Computed values

Q: What does HSE06 hybrid DFT give for sodium hexafluorobismuthate (R3̄) (remark: doubtful)?
A: The theoretical largest energy gap near the Fermi level is 5.368 eV.

Task: estimate the OFR2 result for the platinum(110) surface (I4/mmm) (21.3 Å slab).
Answer: density of states within about 0.2 eV of the Fermi energy 1.204 states/eV per atom